First-principles data

Formula, Symmetry, Case, Functional, Remark, Result
gaseous WCp2H2⁺, -, "doublet, cation of: bis(cyclopentadienyl)dihydridotungsten", ωB97X-D3(BJ), -, zero-point energy 5.137 eV
(031) twin boundary in C54 TiSi2, -, "a shortest, c longest", PBEsol + Landauer transport, the same calculation in r2SCAN missed its lab check on pure metals' clean boundaries, specific resistance 1.56 fΩ m²; mean electron reflection probability 48.8 %; Landauer conductance per area 0.3125 ×10¹⁵ S/m²
gaseous WOCl3(SMe2), -, name: trichloro(dimethyl sulfide)oxotungsten, ωB97M-V//ωB97X-D3(BJ), not checked against measurements, adiabatic electron affinity 1.97 eV
appearance of O⁺ from gaseous CoOF under electron impact (co-products: CoF + 2 e⁻), -, -, ωB97M-V//ωB97X-D3(BJ), not checked against measurements; a ground state's spin is unsure; spin-contaminated, thermochemical threshold energy at 0 K 17.90 eV
non-crystalline In–Ga–Zn oxide with [In]:[Ga]:[Zn] = 1:1:4, -, "Zn atom (bonded to 3 O and 2 H; to 4 O without the defect; 1.76 Å from the defect) at an O vacancy holding two H (charge 0; as two H on metals; the missing O was bonded to 4 Zn; nearest metals Zn at 1.9 Å, Zn at 2.0 Å, Zn at 2.1 Å, Zn at 2.1 Å and Zn at 3.7 Å)", r2SCAN meta-GGA, not checked against measurements; a learned potential made the glass; includes a lasting rearrangement of the glass; with the core hole its sign may differ, initial-state Zn 1s binding-energy shift (relative to its element's mean in the defect-free film) 0.63 eV; initial-state Zn 1s binding-energy shift (relative to the same atom without the defect) 0.36 eV
non-crystalline In–Ga–Zn oxide with [In]:[Ga]:[Zn] = 5:1:3, -, "O atom (bonded to 1 In, 1 Ga and 1 Zn at 1.85 to 2.13 Å), sample 1, generated by quenching, no defect introduced", HSE06 on r2SCAN geometries, such values missed their lab check; a learned potential made the glass, quadrupole coupling C_Q of ¹⁷O 4.60 MHz
Si-N bond scission by aqueous HF in Si(NHSiH3)2(NH2)-NH2 (a model cluster for Si3N4), -, "extra explicit waters: 3, etchant: 1 M, mechanism: associative", PBE0-D3(BJ)/SMD//B3LYP-D4, this method missed its lab check; ωB97M-V's Si-N barriers are far below those from measured etch rates, "Gibbs energy barrier at 25 °C (largest rise from the reactants or any minimum reached first) 25.9 kJ/mol; log10 of the Eyring rate per bond in s⁻¹ (25 °C, 1 mol/L of etchant) 8.3"
"slab model of the monoclinic Hf0.5Zr0.5O2 (-111) surface (P21/c, free-standing, 3 cation layers)", -, "alternating Hf/Zr layers, coverage of 4 H2O per 44 Å² surface cell on each side", HSE06 on r2SCAN+rVV10 geometries, not checked against measurements, energy relative to the bulk monoclinic (P21/c) phase and free H2O at 0 K -140.1 meV per cation
gas-phase O2⁺ production via e⁻ + CH3OO → O2⁺ + CH3 + 2e⁻, -, parent molecule: methylperoxyl radical, PBE0-D3(BJ)//ωB97X-D3(BJ), not checked against measurements, thermochemical threshold energy at 0 K 13.63 eV
the gas-phase ion-pair formation e⁻ + AlMe(AsH3) → Al(AsH3)⁺ + CH3⁻ + e⁻, -, -, ωB97M-V//ωB97X-D3(BJ), not checked against measurements, thermochemical threshold energy at 0 K 8.16 eV
reaction Mo(PhMe)* + O* → Mo(cyclo[C(CH2)CHCHCHCHCH])* + OH* on Mo(110), -, -, r2SCAN+rVV10//rev-vdW-DF2, this method puts whole depositions too far uphill, reaction energy (each species adsorbed separately) 0.29 eV
B-Ta2O5, -, "F substituting for O, 8f site, CN = 2 (Ta), mean bond length 1.92 Å, with elemental-phase reservoirs", rev-vdW-DF2 with HSE06 band edges, not checked against measurements, formation energy with Fermi level in mid gap -1.31 eV; most stable charge with Fermi level in mid gap 1 e
non-crystalline In–Ga–Zn oxide with [In]:[Ga]:[Zn] = 4:1:1, -, "In atom (bonded to 6 O; 3.54 Å from the defect) at an O vacancy holding one H (charge +1; as H on metal; the missing O was bonded to 2 In and 1 Ga; nearest metals In at 2.0 Å, In at 2.2 Å, Ga at 2.9 Å, In at 3.3 Å and In at 3.9 Å)", r2SCAN meta-GGA, "not checked against measurements; a learned potential made the glass; includes a lasting rearrangement of the glass; without the cell's charged background, about 0.2 eV higher per unit of positive charge; with the core hole its sign may differ", initial-state In 1s binding-energy shift (relative to its element's mean in the defect-free film) 0.16 eV; initial-state In 1s binding-energy shift (relative to the same atom without the defect) 0.11 eV
bare Pt(111), -, "C atom (in C8H10O2Ru; bonded to 2 H, C and Ru; one of 2 alike) of the adsorbed product of the step Ru(dmbd)(CO)3 → Ru(dmbd)(CO)2* + CO* (dmbd = 2,3-dimethylbutadiene), coverage 0.94 per nm²", r2SCAN+rVV10, the program warned about the relaxation's electronic state; the product may have lower forms, bond length C-H 1.08 Å; bond length C-C 1.41 Å; bond length C-Ru 2.26 Å; height above the adsorbate-free surface's top heavy atom 3.3 Å
a-InGaZnO4 model prepared by cooling at 3 K/ps, -, "In atom (bonded to 6 O; 3.69 Å from the defect) at interstitial H (charge -1; as H on metal; nearest metals Zn at 1.7 Å, Zn at 1.9 Å, In at 2.2 Å, Ga at 2.7 Å and Ga at 3.1 Å)", r2SCAN meta-GGA, "such values missed their lab check, which had only other elements; a learned potential made the glass; usually not the lowest form at this charge; includes a lasting rearrangement of the glass", quadrupole coupling C_Q of ¹¹⁵In -147 MHz; field-gradient asymmetry η 0.26
diamond-cubic Ge, Fd-3m, "P on Ge's site next to interstitial F, at the measured lattice, charge 0, C3v symmetry, atom: the defect's F, with 4 Ge as neighbours", r2SCAN meta-GGA, the cell may be too small, "single-atom (Einstein) wavenumber (stiffest axis, with all other atoms held) 276 cm-1; single-atom (Einstein) wavenumber (middle axis, with all other atoms held) 219 cm-1; single-atom (Einstein) wavenumber (softest axis, with all other atoms held) 217 cm-1"
4H-SiC(0001) surface with each topmost Si atom capped by one H atom, -, "O atom (bonded to C and Si of the surface) of adsorbed atomic O, surface coverage 1.02 nm⁻²", r2SCAN ΔSCF on r2SCAN+rVV10 geometries, "not checked against measurements; at best metastable, as a reacted form is lower; a bond of the surface opens", core-level O 1s binding-energy shift (relative to O bonded to 2 H in gaseous H2O) -3.11 eV; initial-state part of the O 1s shift (relative to O bonded to 2 H in gaseous H2O) 0.91 eV; final-state (screening) part of the O 1s shift (relative to O bonded to 2 H in gaseous H2O) -4.02 eV
RuH2(PF3) adsorbed on Al-terminated RuAl(100) precovered with 7.4 Al per nm², -, 1.07 nm² cell, r2SCAN+rVV10//rev-vdW-DF2, the same calculation in rev-vdW-DF2 missed its lab check on clean surfaces, "formation energy (against Ru(s), HF(g), PH3(g) and H2(g)) -4.76 eV; change in adsorption energy from the clean surface (positive if weaker) -1.14 eV"
splitting of chemisorbed AlH(CH3)I into adsorbed Al(CH3)I and a hydrogen adatom on Al-terminated θ-CuAl2(001), -, -, r2SCAN+rVV10//rev-vdW-DF2, this method puts whole depositions too far uphill, reaction energy (each species adsorbed separately) 0.37 eV
"2L-SnS2 (antiparallel, AbC AcB → AbC BaC sliding)", -, "out-of-plane pressure of 4 GPa, stacking labeled bottom to top, anions in uppercase", r2SCAN+rVV10, not checked against measurements, energy of a shear domain wall (Frenkel-Kontorova model) 1.289 eV/nm; energy of a tensile domain wall (Frenkel-Kontorova model) 2.097 eV/nm; width of a tensile domain wall (Frenkel-Kontorova model) 3.57 nm
transition state of the gas-phase silylation Ir(C2H4)2Cp + SiH4 → Ir(C2H4)2(SiH3) + CpH, -, elementary reaction 2 of 2 in the spin-singlet route, ωB97X-D3(BJ), -, Ir-C distance (bond that the reaction breaks) 2.24 Å; Ir-C Mayer bond order (bond that the reaction breaks) 0.83; H-Si distance (bond that the reaction breaks) 2.44 Å; H-Si Mayer bond order (bond that the reaction breaks) 0.07; Ir-Si distance (bond that the reaction forms) 2.30 Å; Ir-Si Mayer bond order (bond that the reaction forms) 1.04
AlSb, -, "Fe at an interstitial site, using elemental reference phases for the atomic chemical potentials", r2SCAN+rVV10 with HSE06 band edges, a lower state may be missing; not checked against measurements, formation energy with Fermi level in mid gap 2.13 eV; most stable charge with Fermi level in mid gap 1 e
gas-phase oxidative addition Ru(C2H5)Cp(CO) + CH4 → RuH(C2H5)(CH3)Cp(CO), -, -, PW6B95-D3(BJ)//ωB97X-D3(BJ), the same calculation in ωB97M-V missed its lab check on activation energies; a lower saddle may exist, "transition-state enthalpy at 298 K (relative to the separated reactants, singlet path, step 2 of 2) 80.1 kJ/mol"
gas-phase electron-impact dissociative ionization SbOCl3 + e⁻ → SbOCl2⁺ (rearranged) + Cl + 2e⁻, -, -, B2GP-PLYP-D3(BJ)//ωB97X-D3(BJ), not checked against measurements, thermochemical threshold energy at 0 K 12.02 eV
"silanol-terminated SiO2(101) in the α-cristobalite structure, αOH = 4.9 OH/nm² (single silanols only)", -, "reaction O-SiMe2(NMe2)* + iPrOH → O-SiMe2(OiPr)* + HNMe2 (co-reactant's ligand exchange; following O-H* + SiMe2(NMe2)2 → O-SiMe2(NMe2)* + HNMe2; the grafted Si is bonded to one O of the surface), 1.63 nm² supercell", r2SCAN+rVV10, this method missed its lab check on barriers; a higher saddle may lie on the way, activation barrier (from the adsorbed state) 1.39 eV; transition-state energy (relative to the separated reactants) 0.45 eV; reverse barrier (from the adsorbed products) 1.26 eV
rutile SnO2, "P4_2/mnm, No. 136", F substituting for O, r2SCAN meta-GGA, -, Bader charge of the F atom (defect charge +1) -0.79 e
the reaction PF2O* → PFO* + F* on Rh(211), -, -, harmonic transition-state theory on optB88-vdW//rev-vdW-DF2, the same calculation in rev-vdW-DF2 missed its lab check on barriers, "log10 of the forward rate constant in s⁻¹ (200 °C) 3.7; log10 of the forward rate constant in s⁻¹ (300 °C) 5.3; log10 of the forward rate constant in s⁻¹ (400 °C) 6.4; log10 of the backward rate constant in s⁻¹ (300 °C, per site at unit coverages) 4.8"
the reaction Mo(Cp)* → Mo(cyclo[CCHCHCHCH])* + H* on Si-terminated Mo3Si(110), -, -, r2SCAN+rVV10//rev-vdW-DF2, the same calculation in rev-vdW-DF2 missed its lab check, activation barrier from the adsorbed reactant 1.70 eV
sapphire (Al2O3), -, "Ge substituting for Al, lowest-energy configuration for each charge state", HSE06 hybrid DFT, not checked against measurements, "relaxation volume (charge -1, Fermi level at the valence band top) 12.4 Å³; relaxation volume (charge -1, Fermi level at the conduction band bottom) 4.2 Å³; slope of the formation energy with tensile biaxial strain in the (001) plane (charge -1, Fermi level at the valence band top) -474 meV/%; slope of the formation energy with tensile strain under uniaxial stress along [100] (charge -1, Fermi level at the valence band top) -166 meV/%"
bromine loss from adsorbed MoOBr3 (MoOBr3* → MoOBr2* + Br*) on the Mo/Si-terminated (110) slab of tetragonal MoSi2, -, -, rev-vdW-DF2, this method puts whole depositions too far uphill, reaction energy (each species adsorbed separately) 0.11 eV
beta-Si3N4, -, "Cr substituting for Si, charge -1, spin 3/2, about Cs symmetry, nucleus: Si with 4 N at 1.70 to 1.75 Å, 3.13 Å from the atom with the most spin, mean of 2 alike", PBEsol on HSE06 geometries, the isotropic part lacks core polarization, isotropic ²⁹Si hyperfine coupling a -13.8 MHz; axial ²⁹Si hyperfine coupling b (A∥ = a + 2b) -0.88 MHz
In-Zn-O in the amorphous phase (In:Zn at. ratio 5:1), -, "O atom (bonded to 4 In at 2.13 to 2.29 Å), sample 2, generated by quenching, no defect introduced", r2SCAN with semicore states, "such values missed their lab check; a learned potential made the glass; the sign means little, as η is near 1", quadrupole coupling C_Q of ¹⁷O 1.44 MHz